| Formula | Symmetry | Case | observed | Functional | Remark | Result |
|---|---|---|---|---|---|---|
| RuGe2 | Pnnm | - | - | DFT-HSE06 | - | VRH shear modulus G 84.78 GPa; Young's modulus (Voigt–Reuss–Hill average) 198.4 GPa; νH 0.170; longitudinal sound velocity vl (polycrystalline) 5.066 km s⁻¹; aggregate shear-wave velocity VS 3.193 km s⁻¹; elastic Debye temperature θD 411.8 K |
| rhombohedral NbKO3 | - | +1.5% uniaxial strain along [1-100] | unstrained NbKO3 (Amm2): refractive index = 2.33 (at 633 nm) | HSE06+BSE | - | binding energy E_bind of the lowest momentum-direct exciton 0.572 eV; lowest dipole-allowed exciton energy 3.792 eV; RI at 589 nm (incl. excitons) 2.360 |
| tetragonal SnZrO4 | I-4m2, #119 | - | - | DFT-PBEsol | - | lowest ω_opt(Γ) (< 0 if imaginary) 137.9 cm⁻¹; isotropic average of the lattice thermal conductivity tensor at 300 K 17.22 W/(m K); lattice thermal conductivity κ⊥ (normal to c) at 300 K 20.81 W/(m K); c-axis lattice thermal conductivity at 300 K 10.04 W/(m K); Tr(κL)/3 at 300 K with zero isotopic mass variance 17.50 W/(m K) |
| rhombohedral LaH2Br | R-3m, #166 | - | - | PET-MAD-S 1.6+D3(BJ) (machine-learned potential) | - | VRH shear modulus G 21.55 GPa; Young's modulus (Voigt–Reuss–Hill average) 53.30 GPa; elastic tensor component C11 106.8 GPa; elastic tensor component C12 28.56 GPa; elastic tensor component C13 9.06 GPa; elastic tensor component C33 39.39 GPa |
| 10H-ZnS | - | +1.5% biaxial strain in the (11-20) plane | - | DFT (LDA) | - | total energy per atom referenced to zero strain 3.893 meV atom⁻¹; average in-plane normal stress (+ tensile, − compressive) 2.234 GPa |
| bismite (Bi2O3) | - | +0.8% biaxial strain in the (001) plane | - | DFT-PBEsol | without LO-TO splitting | maximum zone-center phonon frequency (no LO-TO splitting) 519 cm⁻¹ |
| tetragonal AlAgMg4 | I422, #97 | - | - | DFT-PBEsol | - | V/N 20.5 Å3/atom |
| hexagonal BaHSBr | P63mc, #186 | on the lattice of BaHSI | - | MS0 | - | theoretical direct band gap 4.632 eV |
| tetragonal GaNaGeO4 | I-4, #82 | - | - | DFT-HSE06 | - | formation energy from the elements -1.92 eV atom⁻¹ |
| trigonal Zn3Au2 | P-3m1, #164 | - | - | DFT-r2SCAN | - | DOS near EF (about ±0.2 eV) 0.295 states/eV per atom |
| GeC | P-6m2 | -3% biaxial strain in the (0001) plane | - | CHGNet 0.3.0 (machine-learned potential) | - | lowest ω_opt(Γ) (< 0 if imaginary) 49.56 cm⁻¹ |
| cubic RhAgCs2F6 | Fm-3m, #225 | - | - | BLYP | - | theoretical direct band gap 1.200 eV |
| trigonal Zn4Be4S5Se3 | P3m1, #156 | - | - | DFT-r2SCAN | - | conduction-band effective mass 0.30 m_e |
| orthorhombic VB | Pnma, #62 | - | - | PBEsol+SOC | - | DOS near EF (about ±0.2 eV) 0.271 states/eV per atom |
| monoclinic AlGa3Sb2As2 | Pm, #6 | - | - | DFT-PBEsol | - | V/N 25.6 Å3/atom |
| orthorhombic MoPAs | Cmc21, #36 | -2.25% biaxial strain in the (001) plane | - | DFT-PBEsol | - | lowest ω_opt(Γ) (< 0 if imaginary) 146.4 cm⁻¹ |